First-principles data

Formula	Space group	Method	Remark	Result
Sc₄InBiN₂ (scandium indium bismuth nitride)	P6̄m2	PET-MAD-S 1.6 (machine-learned potential)	without LO-TO splitting	highest-frequency Γ mode without LO–TO splitting 442 cm-1
Sc₃Hf₂Sb₃ (scandium hafnium antimonide)	P6₃/mcm	DFT (PBEsol)	-	density of electronic states g(E) within roughly 0.4 eV on either side of the Fermi level 0.626 states/eV per atom